Computed values

Crystal & Symmetry & Theory & ε$_∞$ (r2SCAN) \\
\hline
Ba2AlF7 & P42/m & r2SCAN meta-GGA & 2.09 \\